First-principles data

Formula & Symmetry & System & Method & Result \\
\hline
TiAu$_{2}$Cu & P4/mmm & - & PBEsol+DMFT & max. long-lived d moment (PM state) 0.461 Bohr magnetons; largest instantaneous d-electron local moment 1.681 Bohr magnetons \\
Zr$_{6}$PdSn$_{2}$ & P31m & neutral Sn$_\text{i}$, 27-atom cell & DFT-LDA & DOS within ~0.4 eV of E$_{F}$ 0.861 states/eV per atom \\
GeAs$_{2}$Te$_{4}$ & R$\bar{3}$m & In$_\text{Ge}$, 1 in 4 & r2SCAN+rVV10 & a 4.110 Å; lattice parameter c 39.98 Å; average of the 6 shortest interatomic distances from the doping site 2.997 Å; relative variation of the volume per atom 0.344 % \\
Fe$_{2}$PdMn$_{3}$Ni$_{9}$ & Imm2 & - & GGA-PBEsol & magnetization M 1.4 μB per atom \\